Calculated properties

We ran DFT-r2SCAN on the (001) face of YRu2Si2 in I4/mmm (terminated by a half layer of Y over Si) and found that its change in distance of the outermost Y atoms from the slab midplane on relaxation is -0.44 Å.

When H_i-H_i in rutile GeO2 in P42/mnm is calculated with DFT-HSE06 (remark: at or just beyond a band edge in HSE06), the charge-state transition level (2+/0) referenced to the VBM is 4.03 eV and the charge-state transition level (2+/0) under the CBM is -0.29 eV.

We ran r2SCAN+rVV10 on PbLa2Br2 in P-3m1 and found that its E_above_hull is 11 meV atom⁻¹, its cohesion energy is 4.52 eV atom⁻¹, its density ρ is 6.09 g/cm^3 and its ΔEf with SOC is -1.627 eV atom⁻¹.

When the (100) surface of Li2AuGe in F-43m (ending in half a plane of LiAu over LiGe) is calculated with DFT-r2SCAN, the work function Φ is 3.45 eV.